{"compound": "am-SiO2 with a surface OH concentration of 4.1 per nm²", "system": "N atom (in C11H24HfN3; bonded to 2 C and Hf; one of 2 alike) of reacted HfCp(NMe2)3 (turned into C11H24HfN3 (with H from the slab, on O)), at a coverage of 0.69/nm²", "method": "HSE06 ΔSCF on r2SCAN+rVV10 geometries", "remark": "not checked against measurements; one small patch, and a learned potential made the glass; the surface is metastable, as it has a lower form; other products may be lower", "core-level N 1s binding-energy shift (relative to N bonded to 2 C and Hf in gaseous HfCp(NMe2)3) [eV]": -0.18}
{"compound": "clean (111) facet of Cu", "system": "reaction HfCl4 → HfCl3* + Cl* at a full inhibitor layer of diethyl sulfide (bound by Et2S → C4H9S* + ½ H2; 2.7 per nm²), surface cell area 1.48 nm²", "method": "r2SCAN+rVV10", "remark": "not checked against measurements; a higher saddle may lie on the way; the inhibitors move aside, over an unknown barrier", "transition-state energy (relative to the separated reactants) [eV]": -0.85, "activation barrier (from the adsorbed state) [eV]": 0.27, "shift of the transition-state energy by the inhibitor (inhibited less uninhibited surface, each at its best site) [eV]": 0.26}
{"compound": "monoclinic HfO2(010) between TiN(001) electrodes with 3.7 more O per nm²", "system": "Hf atom (bonded to 7 O at 2.16 to 2.30 Å and 1 C at 2.25 Å; bonded to the added C; 3.1 Å into the monoclinic HfO2(010) from the electrode's outer plane) at C on O's site (2.2 Å into the monoclinic HfO2(010) from the electrode's outer plane) in a stack", "method": "r2SCAN ΔSCF", "remark": "atoms' shifts narrowly missed their lab check; one small model of the interface; without the defect, a final state screened by an electron from the metal, up to 1 eV under the poorly screened one; the frozen core made Hf's shifts 21% too large in test molecules", "core-level Hf 4f binding-energy shift (relative to the same atom without the defect) [eV]": -0.50}
{"compound": "gaseous TiCl3(NMe2)", "system": "name: trichloro(dimethylamido)titanium", "method": "binary-encounter-Bethe (BEB) theory on Hartree-Fock orbitals with an ωB97M-V threshold", "remark": "not checked against measurements; Hartree-Fock's electronic state may differ from DFT's", "total electron-impact ionization cross section at 70 eV [Å²]": 19.1, "total electron-impact ionization cross section at 100 eV [Å²]": 18.6, "total electron-impact ionization cross section at 200 eV [Å²]": 14.8, "total electron-impact ionization cross section at 500 eV [Å²]": 8.71, "total electron-impact ionization cross section at 1000 eV [Å²]": 5.28}
{"compound": "gaseous SnMe2Et", "system": "name: ethyldimethyltin", "method": "B2GP-PLYP-D3(BJ)//ωB97X-D3(BJ)", "remark": "not checked against measurements", "vertical ionization energy [eV]": 7.07, "adiabatic ionization energy [eV]": 6.22, "vertical electron affinity [eV]": 0.92, "adiabatic electron affinity [eV]": 1.58, "anion vertical detachment energy [eV]": 1.97}
{"compound": "SiHClBr2⁺ → SiHBr2⁺ + Cl (gas phase)", "method": "ωB97M-V//ωB97X-D3(BJ)", "remark": "not checked against measurements", "dissociation energy at 0 K [eV]": 1.85}
{"compound": "Pca2₁ HfO2 with 6.25% Sc on cation sites, compensated by vacancies on 1.56% of O sites", "system": "unstressed, one Hf30Sc2O63 SQS, +P to −P along the lowest unconstrained path located, 32 f.u. switched", "method": "HSE06 on r2SCAN+rVV10 geometries", "remark": "not checked against measurements", "switching barrier [meV per formula unit]": 63.3}
{"compound": "Ti-doped polar orthorhombic ZrO2 (Pca2₁) with Ti on 6.25% of cation sites", "system": "(111)-oriented film, ε = -2% (biaxial), one Zr30Ti2O64 special quasirandom structure, monodomain, x1 along the long cell axis, x3 along P referenced to fluorite", "method": "r2SCAN", "remark": "not checked against measurements", "elastic constant C11 [GPa]": 386, "elastic constant C22 [GPa]": 390, "elastic constant C33 [GPa]": 374, "elastic constant C23 [GPa]": 126, "elastic constant C13 [GPa]": 113, "elastic constant C12 [GPa]": 153}